DFT results

a free-standing (010) film of 6 cation layers cut from monoclinic (P21/c) Hf0.5Zr0.5O2, Hf and Zr in alternate planes, with 1 × (O added as a peroxide) on each face per 27 Å² cell / one-shot HSE06 on r²SCAN+rVV10 orbitals and geometries (remark: not checked against measurements; the k-mesh can miss a band edge) / ionisation energy (mean of both faces) 8.89 eV / electron affinity (mean of both faces) 3.58 eV / calculated band gap (counting any surface states) 5.32 eV